Simulation summary

PET-MAD-S 1.6 (machine-learned potential) predicts that monoclinic ordered TiMo$_{0.5}$W$_{0.5}$Ge$_{2}$Si$_{2}$ [C2] has a shear modulus (Hill average) of 117.0 GPa, a Young's modulus (Hill average) of 280.3 GPa, a highest zone-centre vibration of the computed cell of 379.2 cm⁻¹, an energy of mixing from TiMoGe2Si2 and TiWGe2Si2 in the C2 structure of -0.831 meV/atom, a Poisson's ratio (Hill average) of 0.198 and a longitudinal speed of sound in a polycrystal of 6.440 km/s.
PBEsol+D3(BJ) gives the tetragonal GeS$_{2}$(110) surface [I$\bar{4}$2d] (7.9 Å slab) an electron affinity of 4.66 eV.
RPBE gives the cubic YSn$_{3}$(111) surface [Pm$\bar{3}$m] (5.3 Å slab) (remark: doubtful) a work function of 3.68 eV.
HSE06@PBE predicts that a slab cut parallel to the (110) plane of MgTe (≈12 Å thick, Te → Se substitution at the outermost Te sites) has an ionization energy of 5.01 eV.
rev-vdW-DF2 gives a free-standing 2D crystal of rhombohedral B$_{2}$CSe [R3m] (number of layers: 2) (remark: doubtful) an ionization energy of 4.07 eV.
PET-OMat-S (machine-learned potential) gives hexagonal ordered Ta$_{0.5}$Nb$_{0.5}$N [P$\bar{6}$m2] a volume of 10.8 Å³ per atom.
DFT (LDA) gives the (001) surface of rock-salt LiBr [Fm-3m] (10.8 Å film) a surface energy of 0.21 J/m².
r²SCAN+rVV10 gives a free-standing 2D crystal of rhombohedral BiSbTe$_{3}$ [R3m] (thickness 1 layer) (remark: doubtful: it includes the strain energy of another functional's geometry) a formation energy of -0.13 eV per atom.
DFT (PBE) gives BaScAlB2O7 [R3] a shear modulus (Hill average) of 21.85 GPa, a Young's modulus (Hill average) of 59.91 GPa, a highest zone-centre vibration of the computed cell of 1230 cm⁻¹, an energy of mixing from BaAl2B2O7 and BaSc2B2O7 in the R32 structure of 5.531 meV/atom, a Poisson's ratio (Hill average) of 0.371 and a longitudinal speed of sound in a polycrystal of 6.085 km/s.
DFT (LDA) predicts that a slab cut parallel to the (10$\bar{1}$0) plane of MnSb (~10 Å thick) has a density of states within about 0.2 eV of the Fermi level of 0.994 states/eV per atom, a spin polarisation near the Fermi level of -29.44 % and a largest spin moment on one atom of 2.936 μB.
DFT (LDA) gives a slab cut parallel to the (100) plane of TaW (≈11 Å thick, Ta → Mo substitution at the outermost Ta sites) a density of states within about 0.2 eV of the Fermi level of 1.233 states/eV per atom.
DFT (LDA) predicts that Fe2NiGaN [P4/mmm] (remark: doubtful: it includes the strain energy of another functional's geometry) has an energy of mixing from Fe3GaN and Ni3GaN in the Pm-3m structure of 63.49 meV/atom.
DFT (PBEsol) gives Al4BiLa3O12 [#229] a volume of 10.7 Å³ per atom.
DFT (PBEsol) gives a free-standing 2D crystal of trigonal SnPt$_{2}$S$_{6}$ [P$\bar{3}$1m] (number of layers: 2) a theoretical smallest direct gap of 1.569 eV.
DFT (PBEsol) gives orthorhombic ordered Sc$_{0.5}$Al$_{0.5}$N [Pna2$_{1}$] a volume of 11.9 Å³ per atom.
DFT (PBE) predicts that Sn substituting for Ga (next to 3 As and 1 Sb) in In2Ga2As3Sb [R3m] (12.5% Sn) has a lattice constant a of 4.346 Å, a lattice constant c of 42.38 Å, a mean distance from the doped site to its 4 nearest neighbours of 2.778 Å and a change in volume per atom of 2.080 %.